Simulation summary

We ran LDA on Mg₃BeS₂Se₂ (#160) and found that its formation energy is -1.18 eV/atom.